Computed values

According to HSE06+D3, AuS2Br (#20) has a computed smallest direct gap of 1.661 eV.
At the HSE06 level, Cd6SSeTe4 (#8) shows a computed smallest direct gap of 1.612 eV.